DFT results

Task: estimate the HSE06 result for a thin (100)-oriented layer of Mg₂Zn₂Al (about 13 Å thick (on the ordered crystal's own axes), with In for the outermost Mg).
Answer: theoretical electronic band gap 0.00 eV

Task: estimate the PBEsol+DMFT result for a VGeSb(100) slab [P4/nmm] (7.2 Å film).
Answer: theoretical electronic band gap 0.00 eV

Q: What does GGA-PBEsol give for Ta2PtCoCu2Al2 [P-4m2]?
A: The theoretical electronic band gap is 0.00 eV.

Task: estimate the HSE06 result for a thin (110)-oriented layer of Au₃In₃Sn₂ (about 10 Å thick ({110} on the underlying tetragonal axes)).
Answer: theoretical electronic band gap 0.00 eV

Q: What does HSE06 give for a V₅W₂Cr(100) slab [I4/mmm] (10.6 Å film)?
A: The theoretical electronic band gap is 0.00 eV.

Q: What does HISS give for Zr₃Ag₅ [P4/mmm]?
A: The theoretical electronic band gap is 0.00 eV.

Q: What does M05 give for Mg3Hg2SeTe4 [Cm]?
A: The theoretical electronic band gap is 2.43 eV.

Task: estimate the HSE06 result for Pd₃Ni₇ [C2/m].
Answer: theoretical electronic band gap 0.00 eV

Q: What does HSE06@PBE give for an ordered Ga₀.₈Al₀.₂As(010) slab [Cm] (8.1 Å film)?
A: The theoretical electronic band gap is 1.72 eV.
When Ga0.8Al0.2As (alloy, F-43m) is measured, the band gap is 1.7 eV (film, host layers of quantum well solar cell).

Task: estimate the PBEsol+SOC result for VCr2 [I4/mmm].
Answer: theoretical electronic band gap 0.00 eV

Q: What does GGA-PBEsol give for a Ge₅Si(100) slab [P2₁] (11.8 Å film, hydrogen-capped)?
A: The theoretical electronic band gap is 0.88 eV.

Task: estimate the HISS+SOC result for a thin (11-20)-oriented layer of MgCN₂ (about 8 Å thick).
Answer: theoretical electronic band gap 5.07 eV

Q: What does HSE06 give for a BeAg₂SnSe₄(100) slab [I-4] (14.7 Å film)?
A: The theoretical electronic band gap is 0.00 eV.

Task: estimate the AM05 result for Rb₂PdH₄ [P4₂/mnm].
Answer: theoretical electronic band gap 3.24 eV

Task: estimate the GGA-PBEsol result for Ba₃Ag₄In₂ [C2/m].
Answer: theoretical electronic band gap 0.00 eV

Task: estimate the GGA-PBEsol result for a Co₂AgSn₄(10-11) slab [R-3m] (3.6 Å film).
Answer: theoretical electronic band gap 0.00 eV

Task: estimate the HSE06 result for a Zr₃Co₂PtAl₃(10-10) slab [P-62m] (6.0 Å film).
Answer: theoretical electronic band gap 0.00 eV

Q: What does GGA-PBEsol give for a SnGe₂(001) slab [I4₁/amd] (18.0 Å film, hydrogen-capped)?
A: The theoretical electronic band gap is 0.00 eV.

Task: estimate the MS-PBEl result for a thin (110)-oriented layer of Ni₂CuSb (about 10 Å thick).
Answer: theoretical electronic band gap 0.00 eV

Q: What does HISS give for LaCu2P2 [I4/mmm]?
A: The theoretical electronic band gap is 0.00 eV.

Q: What does HSE06 give for a Mg₃HfTi₂N₆(010) slab [C2/m] (13.8 Å film)?
A: The theoretical electronic band gap is 1.72 eV.

Q: What does PBEsol+D3(BJ) give for a (010) film of Mg3Ga2Al (about 7 Å thick ({001} on the underlying tetragonal axes), with Cd for the outermost Mg)?
A: The theoretical electronic band gap is 0.00 eV.

Q: What does HSE06 give for Zr₂N₂Se [P6₃/mmc]?
A: The theoretical electronic band gap is 1.14 eV.

Q: What does GGA-PBEsol give for Mn5B2Ga [I4/mcm]?
A: The theoretical electronic band gap is 0.00 eV.